Crystal	Symmetry	Case	Theory	Remark	Result
ordered Mg0.5Cd0.5Te	Pmn2_1, no. 31	nickel dopant on a magnesium site	r²SCAN+rVV10 with HSE06 band edges	-	PL FWHM (300 K, hole capture, initial charge -1) 0.23 eV
2H-MoSe2	-	fluorine dopant on a selenium site	r²SCAN+rVV10 with HSE06 band edges	-	PL FWHM (300 K, hole capture, initial charge 0) 0.34 eV
La3Ba4F17	P1, no. 1	native fluorine interstitial	r²SCAN with HSE06 band edges	-	emission FWHM at 300 K for electron capture in charge state 0 1.04 eV
Sn2ZnBeAs4	I-4, no. 82	arsenic vacancy	r²SCAN with HSE06 band edges	-	emission FWHM at 300 K for electron capture in charge state 0 0.22 eV
TaVO5	P21/c	Si on V's site, site 4e at 0.15 0.74 0.56	r²SCAN with HSE06 band edges	further charges may be stable	emission FWHM at 300 K for electron capture in charge state 0 0.77 eV
K2Te	Fm-3m	N on Te's site	r²SCAN+rVV10 with HSE06 band edges	-	PL FWHM (300 K, hole capture, initial charge -1) 0.34 eV
Zn3Mo2O9	P21/m	N on O's site, site 2e at 0.34 0.25 0.74	r²SCAN with HSE06 band edges	-	emission FWHM at 300 K for electron capture in charge state 0 0.65 eV
stibioclaudetite (SbAsO3)	P21/c	Se on As's site	r²SCAN+rVV10 with HSE06 band edges	-	emission FWHM at 300 K for electron capture in charge state 0 0.70 eV
CdZnTe2	P-4m2	V on Zn's site	r²SCAN+rVV10 with HSE06 band edges	-	emission FWHM at 300 K for electron capture in charge state +1 0.28 eV
ordered Hf0.875Ti0.125O2	P1, no. 1	titanium vacancy	r²SCAN with HSE06 band edges	-	emission FWHM at 300 K for electron capture in charge state -3 0.76 eV
GaAs	-	molybdenum at an interstitial site	r²SCAN with HSE06 band edges	-	PL FWHM (300 K, hole capture, initial charge 0) 0.23 eV
KBOF2	P21/c	O vacancy, site 4e at 0.14 0.24 0.63	r²SCAN with HSE06 band edges	further charges may be stable	emission FWHM at 300 K for electron capture in charge state +2 1.05 eV
PtP2O6	Pmna, no. 53	carbon dopant on an oxygen site, site 4g at 0.25 0.35 0.25	r²SCAN with HSE06 band edges	further charges may be stable	emission FWHM at 300 K for electron capture in charge state 0 0.59 eV
GaPSeS3	P1, no. 1	iron dopant on a gallium site	r²SCAN with HSE06 band edges	further charges may be stable	emission FWHM at 300 K for electron capture in charge state 0 0.29 eV
hexagonal Ga2S3	-	sulfur antisite on the gallium site, site 6a at 0.02 0.36 0.66	r²SCAN with HSE06 band edges	-	emission FWHM at 300 K for electron capture in charge state 0 0.45 eV
ZnCu2SiS4	Pc, no. 7	nitrogen dopant on a sulfur site, site 2a at 0.16 0.17 0.5	r²SCAN with HSE06 band edges	further charges may be stable	emission FWHM at 300 K for electron capture in charge state 0 0.25 eV
SnBeAsP	I2_12_12_1, no. 24	tin vacancy	r²SCAN with HSE06 band edges	-	emission FWHM at 300 K for electron capture in charge state +1 0.29 eV
cubic diamond (C)	-	substitutional iridium	r²SCAN with HSE06 band edges	-	PL FWHM (300 K, hole capture, initial charge 0) 0.40 eV
SbAsO4	P21/m	Sn on Sb's site	r²SCAN+rVV10 with HSE06 band edges	-	emission FWHM at 300 K for electron capture in charge state 0 0.62 eV
MoSeS	P-6m2, no. 187	fluorine dopant on a sulfur site	r²SCAN+rVV10 with HSE06 band edges	-	emission FWHM at 300 K for electron capture in charge state +1 0.31 eV
corundum (Al2O3)	-	tungsten dopant on an aluminum site	DD-RSH-CAM	-	PL FWHM (300 K, hole capture, initial charge 0) 0.81 eV
IrSbP	P2_1/c, no. 14	iridium vacancy	r²SCAN with HSE06 band edges	further charges may be stable	PL FWHM (300 K, hole capture, initial charge -1) 0.19 eV
ZrS2	P6_3mc, no. 186	niobium dopant on a zirconium site	r²SCAN+rVV10 with HSE06 band edges	-	PL FWHM (300 K, hole capture, initial charge 0) 0.32 eV
cubic CeO2	-	molybdenum at an interstitial site	r²SCAN with HSE06 band edges	further charges may be stable	emission FWHM at 300 K for electron capture in charge state +3 0.32 eV